First-principles data

r2SCAN meta-GGA gives Ti2ZnCaO6 [P42mc] a calculated Kane energy parameter of the lowest vertical band-to-band transition of 0.00 eV.
optB88-vdW predicts that CaGeI4 [P21/m] has a density of 4.49 g/cm^3.
r2SCAN meta-GGA predicts that YC2 [Cmcm] has a magnetization M of 0.00 μB per atom.
r2SCAN meta-GGA predicts that NaBi(CO3)2 [R-3] has a ΔHf of -1.59 eV atom⁻¹.
r2SCAN meta-GGA gives Nb2NS2 [P-3m1] a r.m.s. velocity on the Fermi surface of 5.34 10⁵ m/s and a r2SCAN mean in-plane plasma frequency ωp,∥ of 4.75 eV.
r2SCAN meta-GGA predicts that Ni2MgLuB8 [Amm2] has an elastic shear modulus of 133 GPa and a Young's modulus (Y) of 328 GPa.
r2SCAN+rVV10 predicts that CuZr2Sb3 [P-4m2] has a volume-normalized absorption cross-section of a small spherical particle in water, averaged over λ = 700–1350 nm of 5.6 μm² per μm³ and a volume-normalized absorption cross-section of a small spherical particle in water, averaged over λ = 400–700 nm of 12.8 μm² per μm³.
r2SCAN meta-GGA gives AgPtY2 [Fm-3m] a ΔHf of -0.81 eV atom⁻¹.